Calculated properties

crystal  symmetry  system  functional  E$_{vac}$ − E$_F$ [eV]  lab value
tetragonal Sc$_4$Ir$_3$Zn (105) surface  I4/mmm  -  DFT-r2SCAN  3.41  -
Ti5Si3  P63/mcm  (0001) surface, another cut  DFT-r2SCAN  3.18  Ti5Si3 (P63/mcm): work function = 3.71 eV
orthorhombic HfTa$_3$C$_4$ (201) surface  Cmmm  -  DFT-r2SCAN  3.38  -
inverse Heusler Fe$_2$CoGa (210) surface  -  -  DFT-r2SCAN  4.33  -